{"formula": "Sn₂Bi₂STe₄", "sg": "R3m, rhombohedral", "xc": "r2SCAN+rVV10", "remark": "without LO-TO splitting", "maximum zone-center phonon frequency (no LO-TO splitting) [cm-1]": 201}